{"compound": "underdense amorphous InGaZnO4 of density 5.53 g/cm³", "system": "O atom (bonded to 2 In and 1 Ga at 1.83 to 2.11 Å), melt-quench model no. 7, without defects", "method": "r²SCAN with semicore states", "remark": "such values missed their lab check; a learned potential made the glass", "¹⁷O NMR quadrupolar coupling parameter C_Q [MHz]": 4.63}